Q: What does harmonic transition-state theory on rev-vdW-DF2 give for the reaction Ir(Cp)* + O* → Ir(cyclo[CCHCHCHCH])* + OH* on Ir(111) (remark: this method missed its lab check on barriers; an adsorbate's ring lies on the surface, and has nearly left its metal)?
A: The base-10 logarithm of the per-site reverse rate constant in s⁻¹ at 300 °C and unit coverages is 5.8.

Task: estimate the harmonic transition-state theory on rev-vdW-DF2 result for the reaction Mo((CH3)3CN)(N(CH3)2)2* → Mo((CH3)3CN)(N(CH3)2)* + N(CH3)2* on Si-terminated Mo5Si3(110) (remark: this method missed its lab check on barriers; a ligand is bound by another atom than usual; the barrier may be too low, as DFT didn't follow the whole path).
Answer: base-10 logarithm of the per-site reverse rate constant in s⁻¹ at 300 °C and unit coverages 1.0

Q: What does optB86b-vdW on r²SCAN geometries give for Os on Al's site in RuAl (Pm-3m) (rich limits set by the pure elements or spontaneous vacancies, ignoring other compounds) (remark: not checked against measurements)?
A: The heat of solution of bulk osmium at the Ru-rich limit is 0.85 eV and the heat of solution of bulk osmium at the Al-rich limit is 2.10 eV.

Task: estimate the binary-encounter-Bethe (BEB) theory on G0W0 levels//ωB97X-D3(BJ) result for gaseous RhF4 (name: rhodium tetrafluoride) (remark: not checked against measurements).
Answer: total EI cross section (200 eV) 8.60 Å², total EI cross section (500 eV) 5.73 Å² and total EI cross section (1000 eV) 3.66 Å²

Task: estimate the ωB97M-V//ωB97X-D3(BJ) result for the gas-phase DI process e⁻ + Mn(CF₃)(CO)₄ → Mn(CF₃)(CO)₃⁺ + CO + 2e⁻ accompanied by isomerization of the fragment ion (remark: not checked against measurements; far from the other functionals; a ground state's spin is unsure).
Answer: thermodynamic energy threshold E_thr at 0 K 8.35 eV

Task: estimate the r2SCAN result for a Zn atom (bonded to 4 O; 2.24 Å from the defect) at an O vacancy (charge +2; the missing O was bonded to 1 Ga and 3 Zn; nearest metals Zn at 2.2 Å, Zn at 2.3 Å, Zn at 2.3 Å, Ga at 2.7 Å and Zn at 3.2 Å) in amorphous 1:1:2 indium-gallium-zinc oxide (remark: not checked against measurements; a learned potential made the glass; without the cell's charged background, about 0.2 eV higher per unit of positive charge; with the core hole its sign may differ).
Answer: initial-state chemical shift of the Zn 1s binding energy from its mean in the defect-free film 0.60 eV and initial-state Zn 1s core-level binding energy shift relative to the same atom in the defect-free structure 0.75 eV

Q: What does ωB97X-D3(BJ) give for the gas-phase protonolysis of the In–Cp bond in CpIn by N₂H₄, giving In(NH₂NH) + CpH?
A: The r(In–N) for the bond formed in the first product is 2.09 Å, the Mayer bond order of the new In-N bond in the first product is 0.96, the first product's Hirshfeld charge on indium is 0.28 e, the length of the newly formed H–C bond in the second product is 1.11 Å and the Mayer bond order of the second product's new hydrogen–carbon bond is 0.92.

Task: estimate the r²SCAN+rVV10 result for the ligand transfer Cl* + Hacnac → acnac* + HCl (acnac = 4-iminopent-2-en-2-olate), which hands acnac to a top Cu atom (originally bonded to 3 Cl) on CuCl(110) facet (periodic surface cell, 1.60 nm² in area) (remark: not checked against measurements; the whole slab distorted, so it may not be the real surface).
Answer: ΔE_rxn (separated reactants → separated products, lowest-energy surface configuration found) 0.32 eV